First-principles data

formation of rearranged Sn(OAc)⁻ and neutral OAc by DEA to gaseous Sn(OAc)2; B2GP-PLYP-D3(BJ)//ωB97X-D3(BJ) (remark: not checked against measurements); thermochemical onset at 0 K: 3.39 eV
clean (-111) surface of monoclinic HfO2, ordered monolayer of the sulfonic acid C8H18O3S (R-SO3H → RSO3* + H*, R = octyl, H* on a surface anion), 2.29 molecules per square nanometre, with 1 in the computational cell; BEEF-vdW on rev-vdW-DF2 geometries (remark: this kind of calculation missed its lab check; such changes were mostly too negative); vacuum level shift ΔE_vac on coating, excluding band bending: -1.27 eV
polar orthorhombic (Pca21) HfO2 with Co on 3.12% of the cation sites and compensating vacancies on 1.56% of the O sites, stress-free, one quasi-random Hf31CoO63 cell, lowest unconstrained path found for polarization reversal in 32 formula units; HSE06 on r2SCAN+rVV10 geometries (remark: not checked against measurements); polarization reversal barrier: 67.3 meV per formula unit
Ta(CO)3 adsorbed on Al-terminated Al3Ta(110); RPBE//rev-vdW-DF2 (remark: the same calculation in rev-vdW-DF2 missed its lab check); formation energy ΔEf with respect to solid tantalum and gaseous CH4, H2O and H2: 5.22 eV
Si44N62H26 model of a-SiN:H with 20% hydrogen content, one NH3 molecule, permeation bottleneck of one glass cell, within a ring comprising 7 silicon and 7 nitrogen atoms, nearest atom of the undisturbed matrix 1.45 Å from the centre, shortest contact 1.67 Å, H to H; transition-state theory on r2SCAN+rVV10 (remark: not checked against measurements; the glass is a bond-switching model; bonds of the glass change; for the intact gas, which may also react with the glass; a lower path may be missing; uncertain by an order of magnitude or more; a real film may be far more permeable); decadic logarithm of the gas permeability coefficient in mol·m⁻¹·s⁻¹·Pa⁻¹ for that cell at infinite dilution and 200 °C: -44.7; decadic logarithm of the gas permeability coefficient in mol·m⁻¹·s⁻¹·Pa⁻¹ for that cell at infinite dilution and 400 °C: -36.1
zinc-blende Ge0.5Si0.5, tungsten interstitial, ordered host, 1×10²⁰ defects per cm³ in charge state 0; PBEsol (partly with r2SCAN force constants) + T-matrix and Boltzmann transport (remark: the same calculation in r2SCAN missed its lab check; from a small supercell, whose images affect the defect strongly; the real, disordered material conducts heat much less well; the force constants are rough); lattice thermal conductivity (T = 300 K, boundary mean free path Λb = 20 nm): 5.85 W/(m K); lattice thermal conductivity (T = 300 K, boundary mean free path Λb = 100 nm): 9.99 W/(m K); lattice thermal conductivity (T = 300 K, boundary mean free path Λb = 1000 nm): 16.3 W/(m K)
β-Si3N4(0001) with 6.0 NH2 and 6.0 NH per nm², reaction N-SiH2(NEt2)* + NH2 → N-SiH(NEt2)* + NH3 (hydrogen abstraction by a radical; following N-H* + SiH2(NEt2)2 → N-SiH2(NEt2)* + HNEt2; the grafted Si is bonded to one NH of the surface), 1.50 nm² cell; HSE06-D3(BJ)//r2SCAN+rVV10 with a CCSD(T) cluster correction (remark: not checked against measurements); reaction energy after byproduct desorption, relative to the separated reactants: -0.75 eV; energy change on going from infinitely separated reactants to surface-bound products, before any desorb: -1.05 eV; gaseous product desorption energy: 0.29 eV
delta′-Al3Li; RPBE; a-axis length: 4.055 Å [observed: a = 4.01 Å (δ' (L12))]
Ru(0001) with its terrace covered by 1.0 Cl per nm², etch step *RuO + *Cl → RuOCl(g) (the Ru is an adatom, and takes Cl from the terrace), 1.01 nm² surface cell; r2SCAN+rVV10 (remark: not checked against measurements); ΔE_rxn (to adsorbed products): 0.01 eV
interstitial H near the interface of SiO2 on the polar faces of 4H-SiC, 2.0 Å into the amorphous SiO2 from interface 2, the C face, (000-1), of 4H-SiC against SiO2, bonded to 1 O at charge +1, bonded to 1 C at charge -1; hybrid DFT (HSE06) (remark: one site in one model; the H stays a proton, with its electrons on the stack's own atoms; its depth differs with its charge; this method missed its lab check); disproportionation energy U_eff for 2 D^q → D^(q+1) + D^(q−1), q = 0: -0.13 eV
the gas-phase dissociation ZrCl(NMe2) → Zr(NMe2) + Cl; B2GP-PLYP-D3(BJ)//ωB97X-D3(BJ) (remark: not checked against measurements; a ground state's spin is unsure); BDE(0 K): 5.27 eV
decomposition of surface-bound NH2 to surface-bound NH and hydrogen adatom on Co(0001); harmonic transition-state theory on optB88-vdW//rev-vdW-DF2 (remark: the same calculation in rev-vdW-DF2 missed its lab check on barriers); log10 of the forward rate coefficient in s⁻¹ at 200 °C: 6.6; log10 of the forward rate coefficient in s⁻¹ at 300 °C: 7.7; log10 of the forward rate coefficient in s⁻¹ at 400 °C: 8.5; log10 kb (s⁻¹ per site, unit coverages) at 300 °C: 3.5